Simulation summary

Within r²SCAN, the (101) face of Sc6Ni2In (space group Immm) (without spin polarization) is found to have a surface energy of 1.4 J/m2.

The (11-21) surface of 8H-SiC (space group P63mc) was studied in r²SCAN (remark: may be polar), where its surface energy equals 3.4 J/m2. Experimentally, SiC (hexagonal, P63mc) has a mean surface energy of 3 J/m².

Within r²SCAN, the (001) face of Sr2IrN2 (space group I4/mmm) is found to have a surface energy of 0.8 J/m2.

The (101) face of BaIn4Se7 (space group Pmn21) was studied in r²SCAN, where its surface energy equals 0.4 J/m2.

The (001) surface of CaZr2Ir2 (space group I4/mmm) was studied in r²SCAN, where its surface energy equals 1.3 J/m2.

The (0001) face of Ca2NI (space group R-3m) was studied in r2SCAN+rVV10 (remark: may be polar), where its surface energy equals 1.2 J/m2.

The (110) surface of Al11O15N (space group P1) was studied in r²SCAN (remark: may be polar), where its surface energy equals 1.9 J/m2.

Within r²SCAN, the (001) surface of CsCu4S3 (space group P4/mmm) is found to have a surface energy of 0.3 J/m2.

The (110) face of alpha-Ta3Ge was studied in r²SCAN, where its surface energy equals 2.2 J/m2.

The (001) face of hillite (Ca2Zn(PO4)2·2H2O) was studied in r2SCAN+rVV10, where its surface energy equals 0.6 J/m2.

The (101) face of Y2Si2O7 (space group P21/m) was studied in r²SCAN, where its surface energy equals 1.1 J/m2.

The (211) face of B2 ScAl was studied in GGA-PBEsol, where its surface energy equals 1.6 J/m2.

The (10-14) surface of MgSn(BO3)2 (space group R-3) was studied in r²SCAN, where its surface energy equals 1.1 J/m2.

The (001) surface of Co2Al9 (space group P21/c) (no spin) was studied in r²SCAN, where its surface energy equals 1.6 J/m2.

The (100) face of KAg9Zn2 (space group I41/amd) was studied in r²SCAN, where its surface energy equals 0.8 J/m2.

The (20-1) face of Sc2Zr (space group C2/m) was studied in r²SCAN, where its surface energy equals 1.5 J/m2.

Within r²SCAN, the (01-15) face of YAlCO (space group R-3m) is found to have a surface energy of 1.4 J/m2.

Within r2SCAN+rVV10, the (010) face of ScAlTe3 (space group Ama2) is found to have a surface energy of 0.1 J/m2.

Within r²SCAN, the (100) face of Ag3ZrTe4 (space group P-43m) is found to have a surface energy of 0.3 J/m2.

The (310) face of MgGa (space group I41/a) was studied in GGA-PBEsol, where its surface energy equals 0.8 J/m2.

Within r²SCAN, the (10-14) face of NaInS2 (space group R-3m) is found to have a surface energy of 0.3 J/m2.

Within r²SCAN, the (01-14) face of AlGeP (space group P3m1) (remark: may be polar) is found to have a surface energy of 1.1 J/m2.

Within r²SCAN, the (11-20) face of MnIr2Al4 (space group R-3m) is found to have a surface energy of 1.9 J/m2.

Within r²SCAN, the (010) face of CaNiIn2 (space group Cmcm) (without spin polarization) is found to have a surface energy of 0.8 J/m2.